Simulation summary

compound	system	method	remark	result
non-crystalline SiO2 bearing 4.1 surface OH groups per nm²	reaction O-H* + O-B(NMe2)2* → (O)2B(NMe2)* + HNMe2 (later ligand exchange; following O-H* + B(NMe2)3 → O-B(NMe2)2* + HNMe2; the grafted B is bonded to one O of the surface), lateral cell size 1.45 nm²	r2SCAN+rVV10	one patch of a glass that a learned potential made; charges from the smooth valence density	atoms-in-molecules (Bader) charge on the reacting oxygen in the activated complex -1.55 e; atoms-in-molecules (Bader) charge on the reacting hydrogen in the activated complex 0.56 e; atoms-in-molecules (Bader) charge on the reacting boron in the activated complex 2.29 e; atoms-in-molecules (Bader) charge on the reacting nitrogen in the activated complex -1.43 e
MoO2I2 adsorbed on Mo(110) precovered with 14.3 Zn per nm²	1.12 nm² cell	rev-vdW-DF2	an adsorbed state may be short-lived; it may split as it lands	sum of net atomic Bader charges over the adsorbate -1.23 e; adsorption-induced work function change 0.22 eV; highest harmonic wavenumber of the adsorbate 798 1/cm
an adlayer of vtms on Al/Cu-terminated η2-CuAl(001) (axes b < c < a)	1.48 nm² cell, vtms: vinyltrimethylsilane, SiC5H12	RPBE//rev-vdW-DF2	not checked against measurements	average binding energy per adsorbate at 0.7 per nm², with negative meaning bound -0.63 eV; average binding energy per adsorbate at 1.4 per nm², with negative meaning bound -0.51 eV; average binding energy per adsorbate at 2.0 per nm², with negative meaning bound -0.40 eV; average binding energy per adsorbate at 2.7 per nm², with negative meaning bound -0.05 eV
the reaction SiH3OCH(CH3)2* → SiH2OCH(CH3)2* + H* on Si/Ti-terminated C54-TiSi2(131) (axes a < b < c)	-	harmonic transition-state theory on r2SCAN+rVV10//rev-vdW-DF2	the same calculation in rev-vdW-DF2 missed its lab check on barriers	300 °C reverse rate constant per site at unit coverages, log10(k/s⁻¹) 7.6; log10 of the reaction probability per gas-surface collision at 300 °C 0.0